Simulation summary

4H-SiC(112̄0) with 22.4 F per nm² adsorbed onto the initially bare surface, reaction HF(g) → F(surface) + 1/2 H2(g), 1.07 nm² cell; r2SCAN+rVV10 (remark: this method missed its lab check on metals; a rebuilt layer, which a real surface needn't reach); mean reaction energy (from zero up to this coverage): -1.41 eV